According to hybrid DFT (HSE06), the Li adatom defect in free-standing monolayer MoS₂ (2H phase) has a most stable charge with Fermi level in mid gap of 1 e, a highest stable charge of 1 e and a lowest stable charge of 0.00 e.

According to hybrid DFT (HSE06), iron interstitial embedded in the layer of an unsupported 2H-WSe₂ monolayer has a most stable charge with Fermi level in mid gap of 0.00 e, a highest stable charge of 1 e and a lowest stable charge of -1 e.

According to r2SCAN+rVV10, an adatom of Zr on free-standing monolayer 2H-WS2 has a most stable charge with Fermi level in mid gap of 1 e.

At the r2SCAN+rVV10 level, interstitial Ti inside the layer in free-standing monolayer 2H-MoSe2 shows a most stable charge with Fermi level in mid gap of 0.00 e.